Calculations on the (11-20) surface plane of GaAl<sub>2</sub>P<sub>3</sub> (space group P3m1, No. 156) (7.7 Å slab) with DFT-PBEsol yield an electron affinity of 4.40 eV.
Calculations on the (110) surface plane of SiCO<sub>4</sub> (space group C222<sub>1</sub>, No. 20) (9.0 Å slab) with DFT-r2SCAN yield an electron affinity of 4.18 eV.
Calculations on the (001) surface of MgO (space group Fm-3m) (10.4 Å film) with DFT-r2SCAN yield an electron affinity of 1.15 eV. In the lab, MgO (rocksalt, Fm-3m) shows an electron affinity of 0.85 eV (300 K).
Calculations on the (001) surface plane of carobbiite (KF) (21.2 Å slab) with SCAN yield an electron affinity of 0.32 eV.
With WC, we obtain for a 2D sheet of Bi<sub>2</sub>Se<sub>3</sub> an electron affinity of 5.14 eV.
Calculations on the (001) surface plane of orthorhombic perovskite SrSnO<sub>3</sub> (space group Pnma, No. 62) (8.7 Å slab) with DFT-PBE yield an electron affinity of 4.70 eV.
Calculations on the (100) surface plane of stishovite (SiO<sub>2</sub>) (space group P4<sub>2</sub>/mnm, No. 136) (10.5 Å slab) with HSEsol yield an electron affinity of 3.56 eV. Measurements on SiO2 (phase not stated) find an electron affinity of 0.9 eV.
Calculations on a neutral Te vacancy (site 8 of 9) in a sheet of Bi2Sb4Te9 (30-atom cell) with DFT (LDA) yield an electron affinity of 4.64 eV.
Calculations on the (0001) surface plane of Rh<sub>2</sub>S<sub>3</sub> (space group R-3c, No. 167) (10.6 Å slab) with DFT-PBE yield an electron affinity of 4.83 eV.
With DFT-r2SCAN, we obtain for the (100) surface plane of B<sub>3</sub>NP<sub>2</sub> (space group Imm2, No. 44) (9.0 Å slab) an electron affinity of 4.47 eV.
With DFT (LDA), we obtain for the (11-20) surface of Hg2SSe (space group P3m1) (8.7 Å film) an electron affinity of 5.09 eV.
Calculations on the (110) surface plane of rutile HfO<sub>2</sub> (space group P4<sub>2</sub>/mnm, No. 136) (13.8 Å slab) with revPBE yield an electron affinity of 3.37 eV. Measurements on HfO2 (phase not stated) find an electron affinity of 2.7 eV.
With DFT-HSE06, we obtain for the Te<sub>Se</sub><sup>×</sup> defect in a sheet of BiSbSeTe<sub>2</sub> (calculated in a cell of 35 atoms) (remark: doubtful) an electron affinity of 4.38 eV.
With DFT-PBE, we obtain for the (010) surface of Ga3P2As (space group Imm2) (11.8 Å film) an electron affinity of 4.12 eV.
Calculations on the (010) surface of MgZnO2 (space group Pmc21) (16.8 Å film) with r2SCAN+rVV10 yield an electron affinity of 3.06 eV.
Calculations on the (11-20) surface plane of InGa<sub>4</sub>As<sub>4</sub>Sb (space group R3m, No. 160) (6.2 Å slab) with PBE+D3(BJ) yield an electron affinity of 4.54 eV.